monoclinic gallium(III) oxide, Ga-site Os, charge +1, spin 1, on the Ga site with 6 O at a mean 2.00 Å, about Cs symmetry, nucleus: O with 2 Ga at 1.86 to 1.97 Å and 1 Os at 1.99 Å, 1.99 Å from the atom with the most spin, mean of 2 alike
functional: r²SCAN on HSE06 geometries
remark: in a test radical the isotropic part was over 25% off the all-electron value
a_iso(¹⁷O): -8.17 MHz
axial component of the ¹⁷O hyperfine tensor, (A∥ − A_iso)/2: -7.07 MHz

HfZrO4 (HZO) (Pc), Hf-site Co, polar orthorhombic phase, Hf and Zr in alternate (001) planes, charge -3, spin 1, about C1 symmetry, nucleus: O with 2 Zr at 1.97 to 2.04 Å, 1 Co at 2.02 Å and 1 Hf at 2.88 Å, 2.02 Å from the atom with the most spin
functional: r²SCAN on HSE06 geometries
remark: in a test radical the isotropic part was over 25% off the all-electron value
a_iso(¹⁷O): -11.8 MHz
axial component of the ¹⁷O hyperfine tensor, (A∥ − A_iso)/2: -2.46 MHz

m-hafnia, Hf-site Zr paired with O-site C, charge -1, spin 1/2, on the O site with 4 Hf at a mean 2.20 Å, about C1 symmetry, nucleus: O with 3 Hf at 2.12 to 2.28 Å and 1 Zr at 2.29 Å, 2.69 Å from the atom with the most spin
functional: DD-PBE0 on HSE06 geometries
remark: this charge is never the stable one
a_iso(¹⁷O): -16.5 MHz
axial component of the ¹⁷O hyperfine tensor, (A∥ − A_iso)/2: -5.10 MHz
CQ(¹⁷O): -0.82 MHz
atomic spin population (Voronoi partitioning): 0.034 electrons

theta-Al2O3 (C2/m), N on O's site next to a vacancy of Al, charge 0, spin 1, on the Al site with 4 O at a mean 1.77 Å and the O site with 3 Al at a mean 1.83 Å, about Cs symmetry, nucleus: O with 4 Al at 1.79 to 2.02 Å, 3.2 Å from the atom with the most spin
functional: PBEsol on HSE06 geometries
a_iso(¹⁷O): -7.04 MHz
axial component of the ¹⁷O hyperfine tensor, (A∥ − A_iso)/2: -1.31 MHz
CQ(¹⁷O): 0.77 MHz
atomic spin population (Voronoi partitioning): 0.017 electrons

monoclinic zirconium dioxide, Zr-site Hf paired with O-site C, charge +1, spin 1/2, on the O site with 3 Zr at a mean 2.09 Å, about C1 symmetry, nucleus: O with 2 Zr at 2.06 to 2.11 Å and 1 Hf at 2.08 Å, 2.77 Å from the atom with the most spin
functional: r²SCAN on HSE06 geometries
remark: in a test radical the isotropic part was over 25% off the all-electron value
a_iso(¹⁷O): -12.4 MHz
axial component of the ¹⁷O hyperfine tensor, (A∥ − A_iso)/2: -4.20 MHz